## amorphous InGaZnO4 with 7.7 oxygen atoms per nm² of its clean surface exchanged for chlorine at 2 Cl per O, removal of one surface atom as ZnCl2(g), 1.16 nm^2 surface supercell
rev-vdW-DF2//r²SCAN+rVV10 results
remark: not checked against measurements; a rebuilt layer, which a real surface needn't reach; an upper bound; one patch of a glass that a learned potential made
ΔE_removal at the most favorable site found, with any ligands drawn from the surface: 1.12 eV

## gallium zinc oxide (amorphous, 5 Ga per 1 Zn), O atom (bonded to 2 Ga; 3.90 Å from the defect) at an O vacancy holding two H (charge 0; as two H on metals; the missing O was bonded to 2 Ga and 2 Zn; nearest metals Zn at 1.8 Å, Ga at 2.0 Å, Ga at 2.1 Å, Zn at 2.3 Å and Ga at 3.3 Å)
r²SCAN results
remark: not checked against measurements; a learned potential made the glass; with the core hole its sign may differ
ΔEB(O 1s, initial state) with respect to the pristine-film O average: -1.04 eV
initial-state O 1s core-level binding energy shift relative to the same atom in the defect-free structure: 0.04 eV

## homogeneous gas reaction MoOCl3 + H2O → Mo(OH)2Cl3 (addition route)
r²SCAN-D4//ωB97X-D3(BJ) results
remark: not checked against measurements
H(products) − H(reactants) at 298 K: -11.7 kJ mol⁻¹

## Os (space group P63/mmc, #194), freestanding 1.51-nm-thick (0001)-oriented thin film, 7 ML, T = 300 K, I ∥ [1-100]
PBEsol on rescaled r²SCAN geometries results
remark: not checked against measurements
width-normalised ballistic conductance for a chemical potential shift of -0.2 eV: 25.5 G₀/nm
width-normalised ballistic conductance for a chemical potential shift of -0.1 eV: 25.5 G₀/nm
width-normalised ballistic conductance for a chemical potential shift of +0.1 eV: 27.2 G₀/nm
width-normalised ballistic conductance for a chemical potential shift of +0.2 eV: 26.8 G₀/nm

## substitutional N at a site 3.8 Å below the Ir(100) surface, N moves off-site on relaxation
rev-vdW-DF2 results
remark: this method missed its lab check on pure metals; the real surface reconstructs, unlike this one
substitutional impurity formation energy (μ_N set by gaseous NH3 minus 3/2 H2, μ_Ir by bulk solid Ir): 4.72 eV

## a-HfO2 with an OH site density of 6.7 sites/nm², reaction O-H* + HfCl4 → O-HfCl3* + HCl at a full inhibitor layer of hexanethiol (bound by HexSH + OH* → C6H13S* + H2O; 4.2 per nm²), less one molecule per cell,, 1.19 nm² supercell, gas pressure 10 Pa
transition-state theory on r²SCAN+rVV10 results
remark: not checked against measurements; a higher saddle may lie on the way; an unconfirmed saddle; one patch of a glass that a learned potential made; the separated products may be too high; with estimated vibrations
log10 of the net rate per site in s⁻¹ at 150 °C, ignoring competing reactions: 3.6
log10 of the net rate per site in s⁻¹ at 250 °C, ignoring competing reactions: 4.1
log10 of the net rate per site in s⁻¹ at 350 °C, ignoring competing reactions: 4.1

## 4H-SiC, substitutional nitrogen impurity at the carbon site (N_C), 4H polytype, charge +1, on the C site with 4 Si at 1.88 to 1.90 Å, atom: C with 4 Si at 1.86 to 1.91 Å, 3.1 Å from the defect
r²SCAN ΔSCF results
remark: such values missed their lab check
C 1s XPS chemical shift vs. the equivalent site in the defect-free crystal: 0.50 eV
C 1s core-level binding energy shift relative to the average over C sites in the perfect crystal: 0.53 eV
C 1s BE shift due to initial-state effects, relative to the same lattice site in the pristine bulk: 0.50 eV
final-state term of the C 1s CLS (referenced to the equivalent site in the defect-free bulk): 0.00 eV

## Ti substituting for Co at the coincidence interface of Si-terminated CoSi2(111) with Ta-terminated WC-type TaN(0001), areal solute density 1/0.86 nm⁻², commensurate 7:12 surface cells, θ = 10.9°, ε(TaN) = -2.2%, -2.2%
r²SCAN results
remark: not checked against measurements; an idealized interface, with no sites tried inside the TaN; the conductor would break within itself first
surface segregation energy from a substitutional site in bulk CoSi2 to the TaN fracture surface (negative if favorable): 0.13 eV